We ran HSE06 with spin-orbit coupling on cesium hexafluoroaurate(V) (space group R-3, No. 148) and found that its excess of the least direct gap over the band gap by HSE06 with spin-orbit coupling is 0.10 eV and its narrowing of HSE06's band gap by spin-orbit coupling is 0.13 eV.
When NaAuTe (space group Cmme, No. 67) is calculated with HSE06 with spin-orbit coupling, the excess of the least direct gap over the band gap by HSE06 with spin-orbit coupling is 0.73 eV and the narrowing of HSE06's band gap by spin-orbit coupling is 0.09 eV.
When HgPt4S5 (space group C2/c) is calculated with HSE06 with spin-orbit coupling, the excess of the least direct gap over the band gap by HSE06 with spin-orbit coupling is 0.03 eV and the narrowing of HSE06's band gap by spin-orbit coupling is 0.05 eV.
We ran HSE06 with spin-orbit coupling on PbSiTe3 (space group Cmc21, No. 36) and found that its excess of the least direct gap over the band gap by HSE06 with spin-orbit coupling is 0.17 eV and its narrowing of HSE06's band gap by spin-orbit coupling is 0.26 eV.
When Tl2CdSiSe4 (space group I-42m) is calculated with HSE06 with spin-orbit coupling, the excess of the least direct gap over the band gap by HSE06 with spin-orbit coupling is 0.00 eV and the narrowing of HSE06's band gap by spin-orbit coupling is 0.22 eV.
We ran HSE06 with spin-orbit coupling on lithium zinc antimonide (space group F-43m, No. 216) and found that its excess of the least direct gap over the band gap by HSE06 with spin-orbit coupling is 0.46 eV and its narrowing of HSE06's band gap by spin-orbit coupling is 0.23 eV.
We ran HSE06 with spin-orbit coupling on Na3AlAs2 (space group Ibam, No. 72) and found that its excess of the least direct gap over the band gap by HSE06 with spin-orbit coupling is 0.06 eV and its narrowing of HSE06's band gap by spin-orbit coupling is 0.00 eV.
We ran HSE06 with spin-orbit coupling on Hf2Se3S3 (space group Pm, No. 6) and found that its excess of the least direct gap over the band gap by HSE06 with spin-orbit coupling is 0.18 eV and its narrowing of HSE06's band gap by spin-orbit coupling is 0.05 eV.
We ran HSE06 with spin-orbit coupling on LiNbTe2 (space group P63/mmc, No. 194) and found that its excess of the least direct gap over the band gap by HSE06 with spin-orbit coupling is 0.21 eV and its narrowing of HSE06's band gap by spin-orbit coupling is 0.02 eV.
We ran HSE06 with spin-orbit coupling on Ag2BrCl (space group P4mm, No. 99) and found that its excess of the least direct gap over the band gap by HSE06 with spin-orbit coupling is 0.53 eV and its narrowing of HSE06's band gap by spin-orbit coupling is 0.07 eV.
We ran HSE06 with spin-orbit coupling on HgZn2S3 (space group Imm2, No. 44) and found that its excess of the least direct gap over the band gap by HSE06 with spin-orbit coupling is 0.00 eV and its narrowing of HSE06's band gap by spin-orbit coupling is 0.01 eV.
We ran HSE06 with spin-orbit coupling on K3NaSr4Bi4 (space group P-3m1) and found that its excess of the least direct gap over the band gap by HSE06 with spin-orbit coupling is 0.02 eV and its narrowing of HSE06's band gap by spin-orbit coupling is -0.18 eV.
When niobium oxydiiodide (space group C2, No. 5) is calculated with HSE06 with spin-orbit coupling, the excess of the least direct gap over the band gap by HSE06 with spin-orbit coupling is 0.05 eV and the narrowing of HSE06's band gap by spin-orbit coupling is 0.09 eV.
When Ca6SiN2Se (space group Cmmm, No. 65) is calculated with HSE06 with spin-orbit coupling, the excess of the least direct gap over the band gap by HSE06 with spin-orbit coupling is 0.00 eV and the narrowing of HSE06's band gap by spin-orbit coupling is 0.00 eV.
We ran HSE06 with spin-orbit coupling on ScNiAs (space group F-43m, No. 216) and found that its excess of the least direct gap over the band gap by HSE06 with spin-orbit coupling is 0.94 eV and its narrowing of HSE06's band gap by spin-orbit coupling is 0.03 eV.
We ran HSE06 with spin-orbit coupling on LiPa3S8 (space group Amm2, No. 38) and found that its excess of the least direct gap over the band gap by HSE06 with spin-orbit coupling is 0.11 eV and its narrowing of HSE06's band gap by spin-orbit coupling is 0.19 eV.